Calculated properties

1. N2H4(ads) → NH2NH(ads) + H(ads) on Rh(111) at a CH2CHCH2 precoverage of 2.0 nm⁻², 1.01 nm² cell: RPBE//rev-vdW-DF2 activation barrier from the adsorbed reactant 0.95 eV, reverse activation barrier from the separately adsorbed products 1.09 eV, energy of the transition state less that on the clean surface, both relative to the gas 0.27 eV
2. the reaction Mo(C2H5)Cp2Cl* → Mo(C2H4)Cp2Cl* + H* on Mo(110): RPBE//rev-vdW-DF2 (remark: the barrier may be far too high, as the path may not begin at the reactant's lowest pose; only an estimate, as no saddle converged) activation barrier from the adsorbed reactant 0.64 eV